Simulation summary

According to optB88-vdW//r2SCAN+rVV10, the reaction O-H* + WF6 → O-WF5* + HF at a full inhibitor layer of bis(dimethylamino)dimethylsilane (bound by SiMe2(NMe2)2 + H* → SiC4H12N* + C2H7N; 2.1 per nm²) on a-SiO$_2$ with a surface OH coverage of 4.1 per nm² (1.45 nm² cell) (remark: not checked against measurements; one patch of a glass that a learned potential made; the slab has a lower form) has an E$_{TS}$ relative to the separated reactants of 0.79 eV, an activation energy from the adsorbed state of 1.36 eV, a ΔE$_{TS}$ = E$_{TS}$(with inhibitor) − E$_{TS}$(without inhibitor), best site on each surface of 0.69 eV, an adsorbed-product state energy with respect to the isolated reactants of 0.14 eV and an overall reaction energy, separated reactants to separated products of 0.24 eV. According to rev-vdW-DF2//r2SCAN+rVV10, the reaction [C6H5N]H* + WF6 → [C6H5N]WF5* + HF at a full inhibitor layer of aniline (bound by aniline → C6H6N* + ½ H2; 4.5 per nm²), less one molecule per cell, on TiN (100), bare (1.78 nm² cell) (remark: not checked against measurements; the top may be a constrained point on the way into the layer) has an E$_{TS}$ relative to the separated reactants of -0.08 eV. At the r2SCAN+rVV10 level, the reaction Si-CH3 + HCl → Si-Cl + CH4 of one molecule with one Si-CH3 bond in hydrogenated amorphous silicon carbonitride (SiCN:H) with 39% H (modelled as Si36N22C28H54) (at one 1.87 Å bond picked as typical, with the attacked Si bonded to 1 H and 3 C, and the leaving C to 3 H and 1 Si at angles of 105°, 113° and 114° to the bond) (remark: barely checked against measurements; the glass is a bond-switching model; probably about 0.2 eV too low, to judge by coupled cluster on molecules; the highest of 2 saddles; a higher saddle may lie on the way) shows a relative TS energy ΔE$_{TS}$ (w.r.t. the gas-phase reactant and guest-free glass) of 0.99 eV and a barrier to reaction from the molecule's energetically most favourable state beside the bond of 1.60 eV. At the r2SCAN+rVV10 level, the reaction [C4H9S]* + Hf(NMe2)4 → NMe2* + [C4H9S]Hf(NMe2)3 (Hf(NMe2)4 = tetrakis(dimethylamido)hafnium) at a full inhibitor layer of butanethiol (bound by BuSH → C4H9S* + ½ H2; 6.1 per nm²) on bare Co(0001) (1.47 nm² cell) (remark: not checked against measurements; a surface atom is drawn up, over an unknown barrier; an inhibitor lifts off the surface, over an unknown barrier; from a constrained structure, not a true saddle) shows an E$_{TS}$ relative to the separated reactants of 3.95 eV and an activation energy from the adsorbed state of 4.47 eV. According to RPBE//r2SCAN+rVV10, the reaction C3H8ClSi* + H2 → SiMe3Cl + H* at a full inhibitor layer of chlorotrimethylsilane (bound by SiMe3Cl → SiC3H8Cl* + ½ H2; 1.9 per nm²) on bare Ru(0001) (1.57 nm² cell) (remark: r2SCAN+rVV10 missed its lab check on layers' densities and losses; a barrierless path may exist; a higher saddle may lie on the way; some of the layer's molecules broke further as it was packed; the reference surface relaxed to a lower form; the surface rearranged as it relaxed) has an E$_{TS}$ relative to the separated reactants of 0.28 eV. According to rev-vdW-DF2//r2SCAN+rVV10, the reaction [C5H7O2]* + MoCl5 → Cl* + [C5H7O2]MoCl4* at a full inhibitor layer of acetylacetone (enol) (bound by Hacac → C5H7O2* + ½ H2; 2.7 per nm²) on clean W(110) (1.48 nm² cell) (remark: not checked against measurements; a lower path may exist; the top may be a constrained point on the way into the layer) has an E$_{TS}$ relative to the separated reactants of -0.40 eV. At the rev-vdW-DF2//r2SCAN+rVV10 level, the reaction HfCp(NMe2)3 → Hf(C5H5)(NMe2)2* + NMe2* (HfCp(NMe2)3 = (cyclopentadienyl)tris(dimethylamido)hafnium) at a full inhibitor layer of ethanol (bound by EtOH → C2H5O* + ½ H2; 4.7 per nm²) on clean Cu(111) (1.48 nm² cell) (remark: not checked against measurements; a surface atom is drawn up, over an unknown barrier; an unconfirmed saddle; includes a rearrangement of the surface; the inhibitors move aside, over an unknown barrier) shows an E$_{TS}$ relative to the separated reactants of 0.83 eV, an activation energy from the adsorbed state of 1.25 eV and a ΔE$_{TS}$ = E$_{TS}$(with inhibitor) − E$_{TS}$(without inhibitor), best site on each surface of 1.02 eV. At the r2SCAN+rVV10 level, the reaction [C2H3O2]* + MoCl5 → Cl* + [C2H3O2]MoCl4 at a full inhibitor layer of acetic acid (bound by AcOH + NH2* → C2H3O2* + NH3; 4.3 per nm²) on amorphous Si$_3$N$_4$ with 4.3 NH$_2$ and 4.3 NH per 100 Å² of surface (1.16 nm² cell) (remark: not checked against measurements; an unconfirmed saddle; its edge-sharing tetrahedra may be unusually reactive; one patch of a glass that a learned potential made; the slab has a lower form) shows an E$_{TS}$ relative to the separated reactants of 1.18 eV and an activation energy from the adsorbed state of 2.04 eV. According to optB88-vdW//r2SCAN+rVV10, the reaction [C2H5O]* + Mo(cht)(CO)3 → [C2H5O]Mo(cht)(CO)2* + CO (Mo(cht)(CO)3 = tricarbonyl(cycloheptatriene)molybdenum) at a full inhibitor layer of ethanol (bound by EtOH → C2H5O* + ½ H2; 5.9 per nm²), less one molecule per cell, on clean Mo(110) (1.54 nm² cell) (remark: not checked against measurements; from a constrained structure, not a true saddle; the reference layer relaxed to a lower form; the top may be a constrained point on the way into the layer) has an E$_{TS}$ relative to the separated reactants of 0.80 eV. At the r2SCAN+rVV10 level, the reaction Ru(tmm)(CO)3 → Ru(tmm)(CO)2* + CO (Ru(tmm)(CO)3 = tricarbonyl(trimethylenemethane)ruthenium) at a full inhibitor layer of acetylacetone (enol) (bound by Hacac + OH* → C5H7O2* + H2O; 3.6 per nm²), less one molecule per cell, on a-Al$_2$O$_3$ with a surface OH coverage of 7.2 per nm² (1.11 nm² cell) (remark: not checked against measurements; an unconfirmed saddle; one patch of a glass that a learned potential made; the slab has a lower form) shows an E$_{TS}$ relative to the separated reactants of 1.69 eV, an activation energy from the adsorbed state of 2.15 eV and a ΔE$_{TS}$ = E$_{TS}$(with inhibitor) − E$_{TS}$(without inhibitor), best site on each surface of 0.90 eV. According to optB88-vdW//r2SCAN+rVV10, the reaction O-H* + Hf(NMe2)4 → O-Hf(NMe2)3* + HNMe2 (Hf(NMe2)4 = tetrakis(dimethylamido)hafnium) at a full inhibitor layer of acetic acid (bound by AcOH + OH* → C2H3O2* + H2O; 4.5 per nm²), less one molecule per cell, on hydroxylated ($\bar{1}$11) surface of monoclinic ZrO$_2$, with 4.5 bridging OH groups per nm² (1.33 nm² cell) (remark: not checked against measurements; from a constrained structure, not a true saddle) has an E$_{TS}$ relative to the separated reactants of -1.33 eV and a ΔE$_{TS}$ = E$_{TS}$(with inhibitor) − E$_{TS}$(without inhibitor), best site on each surface of 0.89 eV. At the r2SCAN+rVV10 level, the reaction Hf(NEtMe)4 → HfC12H32N4(H)* (in which the surface's O-H bond parts, with what it took from the surface in brackets; Hf(NEtMe)4 = tetrakis(ethylmethylamido)hafnium) at a full inhibitor layer of trimethoxy(propyl)silane (bound by Si(nPr)(OMe)3 + H* → SiC5H13O2* + CH4O; 2.5 per nm²), less one molecule per cell, on a-HfO$_2$ with a surface OH coverage of 6.7 per nm² (1.19 nm² cell) (remark: not checked against measurements; one patch of a glass that a learned potential made) shows an E$_{TS}$ relative to the separated reactants of -0.63 eV, a ΔE$_{TS}$ = E$_{TS}$(with inhibitor) − E$_{TS}$(without inhibitor), best site on each surface of 0.98 eV and an adsorbed-product state energy with respect to the isolated reactants of -0.85 eV.